Calculated properties

With r2SCAN meta-GGA, we obtain for an O atom (neighbours Zn at 1.99 Å (which has 4 O), Zn at 2.00 Å (4 O), In at 2.09 Å (4 O), In at 2.23 Å (5 O); 2.73 Å from the defect) at interstitial H (charge -1; as H on metal; nearest metals In at 1.8 Å, Zn at 2.7 Å, In at 2.8 Å, Zn at 2.9 Å and Zn at 2.9 Å) in amorphous InZnO_x (In/Zn = 1/5) (remark: not checked against measurements; a learned potential made the glass; usually not the lowest form at this charge; includes a lasting rearrangement of the glass; without the cell's charged background, about 0.2 eV higher per unit of positive charge; with the core hole its sign may differ) an initial-state O 1s binding-energy shift (relative to its element's mean in the defect-free film) of 0.37 eV and an initial-state O 1s binding-energy shift (relative to the same atom without the defect) of -0.29 eV.

Calculations on inward diffusion of P at the Mo/Si-terminated tetragonal MoSi2(110) surface (1.9 P atoms/nm², from its most stable site on the surface to that 2.15 to 4.3 Å deep) with RPBE on rescaled rev-vdW-DF2 geometries (remark: not checked against measurements; a lower route may have been missed; the saddle leads to a state with a displaced host atom) yield an overall barrier (without zero-point energy) of 6.86 eV.

With r2SCAN+rVV10, we obtain for GaN:Mg,Ge (25 and 25 cat%, respectively), layered hexagonal structure with the layers fixed flat (stress-free, Ga$_{24}$Mg$_{12}$Ge$_{12}$N$_{48}$ SQS supercell, one configuration) an effective coordination number of N of 3.9 and a mean bond length of N of 1.971 Å.

With r2SCAN+rVV10, we obtain for the reaction Si-C + H2 → Si-H + H-C of one molecule with one Si-C bond in hydrogenated amorphous silicon carbonitride (SiCN:H) with 21% H (modelled as Si46N32C26H28) (mean over 3 typical bonds) (remark: this method missed its lab check on reaction energies; the glass is a bond-switching model; this glass's gap and easiest reactions may be those of defects) a reaction energy (from the free gas and the empty glass, negative if favourable) of 1.61 eV.

With rev-vdW-DF2, we obtain for the reaction Ru(chd)(CO)3* → Ru(chd)(CO)2* + CO* on Ru/Si-terminated CsCl-type RuSi(110) (chd: 1,3-cyclohexadiene) (remark: this method missed its lab check) an activation barrier from the adsorbed reactant of 0.29 eV and an energy of the transition state relative to the gas-phase reactant of -1.55 eV.

Calculations on B trapped at a vacancy of Si in NbSi2 [P6222] with r2SCAN meta-GGA (remark: not checked against measurements) yield a log10 of the vacancies per host atom needed to trap half of the B (100 °C) of -24.8, a log10 of the vacancies per host atom needed to trap half of the B (400 °C) of -14.4 and a log10 of the vacancies per host atom needed to trap half of the B (800 °C) of -9.6.

Calculations on an ordered monolayer of the alkene C10H20 (Ge-H* + R-CH=CH2 → Ge-CH2CH2R*, R = octyl) on Ge(111):H (1 H per topmost Ge) (surface density 3.61 molecules per nm², 1 in each cell) with BEEF-vdW on rev-vdW-DF2 geometries (remark: this kind of calculation missed its lab check; such changes were mostly too negative) yield a change in work function on coating (the step in the vacuum level, with no band bending) of -0.72 eV.

With ωB97M-V//ωB97X-D3(BJ), we obtain for the gas-phase ion-pair formation e⁻ + Si(NMe2)(OMe) → Si(OMe)⁻ + NMe2⁺ (rearranged) + e⁻ (remark: not checked against measurements) a thermochemical threshold energy at 0 K of 9.39 eV.

Calculations on an adsorbed Ta monomer on compressively strained Mo(110) (1.5%, biaxial) with transition-state theory on PBEsol with r2SCAN+rVV10's prefactor (remark: not checked against measurements) yield a rate per path of hopping in the easiest direction (25 °C) of 3200 s⁻¹, a rate per path of hopping in the easiest direction (100 °C) of 170000 s⁻¹, a rate per path of hopping in the easiest direction (250 °C) of 1.6e+07 s⁻¹ and a rate per path of hopping in the easiest direction (400 °C) of 2.1e+08 s⁻¹.

Calculations on the surface reaction SiH$_{2}$I$_{2}$_ads → SiHI$_{2}$_ads + H_ads on Ti$_{5}$Si$_{3}$(0001), Si/Ti termination with harmonic transition-state theory on r2SCAN+rVV10//rev-vdW-DF2 (remark: the same calculation in rev-vdW-DF2 missed its lab check on barriers; run without spin, with rev-vdW-DF2's change with spin added; the program warned about an electronic state; an adsorbate has partly split; the barrier may be too low, as DFT didn't follow the whole path; it probably has a faster way to split) yield a log10 of the forward rate constant in s⁻¹ (200 °C) of 8.5, a log10 of the forward rate constant in s⁻¹ (300 °C) of 9.3 and a log10 of the forward rate constant in s⁻¹ (400 °C) of 9.8.

With r2SCAN+rVV10, we obtain for a C atom (bonded to H and 2 C, and to W of the surface) of intact adsorbed ZrCp(NMe2)3 on clean W(110) (adsorbed at a surface density of 0.88 × 10¹⁴ per cm²) (remark: partly dissociated, with a bond stretched by over 18%) a bond length C-H of 1.08 Å, a shortest bond length C-C of 1.47 Å, a longest bond length C-C of 1.49 Å, a bond length C-W (to the surface) of 2.13 Å and a height above the adsorbate-free surface's top heavy atom of 2.1 Å.

With HSE06 (relaxed in HSE06), we obtain for one added water molecule, intact or split into two hydroxyls, in amorphous Ga-Zn oxide (Ga:Zn = 1:2) (at a site beside a void where it rests at charge 0 as two hydroxyls, with O bonded to Ga at 1.98 Å, Zn at 2.06 Å, Zn at 2.11 Å, and O bonded to Zn at 2.03 Å, Zn at 2.08 Å, Zn at 2.09 Å) (remark: a learned potential made the glass; not checked against measurements, and a related check on crystals missed; one site in one model) an energy as two hydroxyls less that as the whole molecule of -0.51 eV.

Calculations on HCOOH* on CO-precovered Ru(10-15), 8.9 CO nm⁻² (supercell area of 1.35 nm²) with optB88-vdW//rev-vdW-DF2 (remark: the same calculation in rev-vdW-DF2 missed its lab check on clean surfaces; the layer rearranges into a higher form than its reference, and a lower one may exist; an adsorbed state may be short-lived; the search may have missed a lower arrangement of the layer) yield a change in adsorption energy from the clean surface (positive if weaker) of 0.41 eV.

With LAK with a full core hole on r2SCAN geometries, we obtain for an O atom (neighbours Ga at 1.88 Å (which has 5 O), Ga at 1.89 Å (4 O), Zn at 1.95 Å (5 O), Zn at 2.47 Å (5 O)) in amorphous GaZnO_x (Ga/Zn = 1/1) (defect-free, melt-quenched sample 7, broadened by 1 eV, energy scale aligned to the experimental peak of ZnO) (remark: not checked against measurements; a learned potential made the glass) a peak cross-section of the O K-edge absorption (1st of 3 peaks) of 1.04 Mb, a peak cross-section of the O K-edge absorption (2nd of 3 peaks) of 0.62 Mb and a peak cross-section of the O K-edge absorption (3rd of 3 peaks) of 0.81 Mb.

Calculations on the reaction CHCHCHCHCC* + O* → CCHCHCHCC* + OH* on Rh(100) with RPBE//rev-vdW-DF2 (remark: not checked against measurements) yield a reaction energy (each species adsorbed separately) of -0.41 eV.

With r2SCAN on HSE06 geometries, we obtain for Pb at the Zr position in monoclinic zirconium dioxide [No. 14] (charge -1, spin 1/2, about C1 symmetry, nucleus: Pb with 7 O at 2.17 to 2.48 Å, part of the defect and with the most spin) (remark: this charge is never the stable one) a net spin on the atom (in its Voronoi cell) of 0.314 electrons.